First-principles data

We ran r2SCAN+U on the (11-20) face of bromellite (BeO) and found that its surface energy σ is 1.62 J/m². When the (11-23) Ca3IrO6 surface [#148] is calculated with r2SCAN (remark: may be polar), the surface energy σ is 1.20 J/m². We ran r2SCAN on the (01-11) Sc2TeO6 surface [#150] and found that its surface energy σ is 1.38 J/m². When the (10-17) Rh5Cu3Ga11 surface [#160] is calculated with r2SCAN, the surface energy σ is 1.32 J/m². We ran r2SCAN on the (001) Ge(CN2)2 surface [#118] and found that its surface energy σ is 0.68 J/m². When the (100) surface of CuPS2 [C2/c] is calculated with r2SCAN+rVV10, the surface energy σ is 0.15 J/m². When the (100) Mg2ZnO3 surface [#63] is calculated with r2SCAN, the surface energy σ is 1.00 J/m². When the (100) LaSI surface [#61] is calculated with r2SCAN, the surface energy σ is 0.23 J/m².